Calculated properties

dissociation of adsorbed RuO4 into adsorbed RuO3 and O on CO-precovered Ru(0001) (7.9 CO per nm²), supercell area of 1.02 nm²; r²SCAN+rVV10//rev-vdW-DF2 (remark: this method puts whole depositions too far uphill; a bond is so stretched that an adsorbate may be little more than its pieces; an adsorbed state may be short-lived; it may split as it lands; a ligand has nearly left the adsorbed molecule); reaction energy (each species adsorbed separately) -1.07 eV
CH3CCHCC* fragmentation step giving CH3CCH* + C2* on an Mo(321) slab; optB88-vdW//rev-vdW-DF2 (remark: not checked against measurements); reaction energy (each species adsorbed separately) -0.62 eV